First-principles data

compound	case	method	remark	log10 of the reaction probability per collision from the gas (300 °C, if the layer doesn't block it)
dissociation of adsorbed CH3OH into adsorbed CH3 and OH on Ru(10-15) with 1.8 ethylcyclopentadienyl (EtCp) per nm² already adsorbed	supercell area of 1.69 nm²	harmonic transition-state theory on r²SCAN+rVV10//rev-vdW-DF2	the same calculation in rev-vdW-DF2 missed its lab check on clean surfaces' barriers; any barrier to entering the layer is left out; only an estimate, as no saddle converged	-0.3
the reaction CH3OH* → CH3O* + H* on Ir(111) precovered with 2.9 CH2CHCH2 per nm²	1.03 nm² cell	harmonic transition-state theory on rev-vdW-DF2	this method missed its lab check on clean surfaces' barriers; any barrier to entering the layer is left out	-3.1